Calculated properties

| Compound | Case | Method | Remark | net Cu GPC at 100 °C [atoms/nm²] |
|---|---|---|---|---|
| Cu thermal ALD on Cu(111) with alternating [Cu(iPr-amd)]2 and H₂O₂ pulses, [Cu(iPr-amd)]2 first | doses: 10 Pa for 2 s then 100 Pa for 10 s, with 5 s purges, iPr-amd: N,N'-diisopropylacetamidinate | a mean-field microkinetic model on RPBE//rev-vdW-DF2 (worse than guessing on published processes) | this model missed its lab check; the precursor already loosens a ligand as it lands; the model has no sink for the precursor's carbon, so any that stays limits growth; saturation is unsure, as dense layers rebuild the surface; no growth of Cu; that may be false, as this functional puts deposition too far uphill | 0.00 |